DFT results

Compound, Space group, Case, Functional, Remark, Static dielectric constant, experiment
zincblende beryllium monoxide, -, +1.5% biaxial strain in the (001) plane, DFT-PBEsol, -, 7, unstrained BeO (P63mc): static permittivity = 6.6 (microwave)
AlVO4, Fd-3m, -, DFT-PBEsol, -, 10, -
YTlSe2, P6_3/mmc, -, DFT-r2SCAN, -, 21, -
ZnTe (zinc telluride), I4/m, -, DFT-PBEsol, doubtful, 10, "ZnTe (cubic, F-43m): static permittivity = 9.7 (298 K)"